Simulation summary

Calculations on Ir₄P₃N₅ in P1 with HSE06 (remark: doubtful: two programs disagree under PBEsol) yield a ΔE_mix vs. P21/c IrN₂ and P21/c IrP₂ of 65.47 meV per atom.